First-principles data

| Crystal | Space group | Case | Theory | Remark | Result |
|---|---|---|---|---|---|
| Sc4SnC2Bi | P-6m2 | - | r2SCAN meta-GGA | - | position of the reflectivity dip 720 nm; reflectivity at the dip wavelength 48 % |
| iron gallium boride (Fe6GaB2) | Immm | - | r2SCAN meta-GGA | - | magnetic moment 1.60 μ_B/atom |
| Ca-Ni-Cu compound CaNiCu2 | R-3m | - | r2SCAN meta-GGA | - | bare plasma frequency ωpl 4.03 eV; rms band velocity at the Fermi level 4.70 ×10⁵ m/s; electrical resistivity times electron MFP 15.2 ×10⁻¹⁶ Ω m²; ωp,min 3.87 eV; maximum Drude plasma frequency 4.10 eV; figure of merit ρλ along the optimal transport axis 14.6 ×10⁻¹⁶ Ω m² |
| calcium silver tin sulfide (CaAg2SnS4) | I222 | - | r2SCAN meta-GGA | - | second-order elastic constant C44 4.0 GPa; second-order elastic constant C55 8.6 GPa; second-order elastic constant C66 2.9 GPa |
| ScNaSeS | R3m | - | HSE06 hybrid DFT | - | computed band gap Eg 2.34 eV |
| C9H5Cl2NO | P2/c | - | r2SCAN+rVV10 | - | me* 6.70 m_e |
| Y-Sc compound Y2Sc3 | I4/mmm | - | r2SCAN meta-GGA | - | magnetic moment 0.00 μ_B/atom |
| C11H19NO6 | P-1 | - | r2SCAN+rVV10 | - | electron occupation of the 2p subshell per nitrogen atom 3.9; occupied N 2p band center relative to the valence band maximum -6.82 eV |
| calcium lanthanum vanadium oxide (CaLa3VO8) | Cmcm | - | r2SCAN shifted to the HSE06 gap | - | direct absorption onset at α = 1 μm⁻¹ 4.34 eV; computed onset energy in excess of the band gap Eg 0.39 eV; direct absorption onset at α = 10 μm⁻¹ 5.08 eV; α at 589 nm (direct transitions only) 0.00 per μm; ideal solar conversion efficiency of a 0.5 micron thick PV cell without phonon-assisted absorption 0.0 % |
| lanthanum scandium rhodium oxide (La2ScRhO6) | P21/c | - | r2SCAN meta-GGA | - | energy above hull (E_hull) 0.0 meV/atom; cohesive energy 6.56 eV atom⁻¹; density ρ 6.76 g/cc |
| iron platinum chloride (Fe2PtCl8) | C2/m | - | r2SCAN+U+rVV10 | - | valence-band separation Ev1 − Ev2 within the VBM spin channel 0.00 eV |
| IrLaSbO6 | P312 | - | HSE06 hybrid DFT | - | computed minimum direct energy gap 1.66 eV |
| cobalt tantalum sulfide (CoTa4S8) | P63/mmc | - | r2SCAN meta-GGA | - | E_form -1.18 eV atom⁻¹ |
| La-Y-Rh-Sn compound La2YRh4Sn3 | P-4m2 | - | r2SCAN meta-GGA | - | position of the reflectivity dip 660 nm; reflectivity at the dip wavelength 46 % |
| cryolite-type TiNa3F6 | - | - | r2SCAN+U | - | saturation magnetization 0.092 T |
| lanthanum nickel rhodium arsenide (La3Ni2Rh2As4) | P-3m1 | - | r2SCAN meta-GGA | - | E_form -1.10 eV atom⁻¹ |
| KB21H18 | C2 | - | r2SCAN meta-GGA | - | electron effective mass along a direction 15° from the reciprocal axis c* 1.4 m_e; electron effective mass along the b axis 24 m_e |
| SrNa2GeS4 | R3c | - | r2SCAN meta-GGA | - | bulk modulus B 32 GPa |
| Sm3ReO8 | P21/c | - | r2SCAN meta-GGA | - | hole effective mass at 2° from the c axis 7.2 m_e; hole effective mass along b 9.8 m_e; hole mass 2° off the bc-plane normal 11 m_e |
| Tb2O7Se2 | P42/ncm | - | HSE06 hybrid DFT | 4f levels left out | computed minimum direct energy gap 4.63 eV |
| Ti-W compound TiW3 | P4/mmm | - | r2SCAN meta-GGA | - | Ti 3d partial density of states at the Fermi level per eV per Ti atom 0.92; W 5d partial density of states at the Fermi level per eV per W atom 0.65 |
| silver tin telluride (Ag3SnTe3) | R-3 | Mössbauer hyperfine parameters of 119Sn | r2SCAN+rVV10 | - | Sn Mössbauer isomer shift with respect to CaSnO3 or SnO2 2.97 mm/s; ΔEQ(Sn) -0.17 mm/s; electric field gradient Vzz at Sn 2.03 ×10²¹ V/m²; η of the EFG at Sn 0.00 |
| C6H12MnN8O2 | C2/c | - | r2SCAN+rVV10 | - | ⟨q_Bader⟩(Mn) 1.58 e; ⟨q_Bader⟩(C) 0.37 e; ⟨q_Bader⟩(O) -1.28 e; ⟨q_Bader⟩(N) -0.53 e; ⟨q_Bader⟩(H) 0.25 e |
| cobalt germanide (Co8Ge) | I4/mmm | - | r2SCAN meta-GGA | - | bulk modulus B 191 GPa |